Calculated properties

Q: What does HSE06 give for barium calcium tantalum oxide (BaCa2Ta2O8) [#160] (remark: doubtful: it includes the strain energy of another functional's geometry)?
A: The Ba3Ta2O8–Ca3Ta2O8 mixing energy (R-3m endmembers as reference) is 59.39 meV/atom.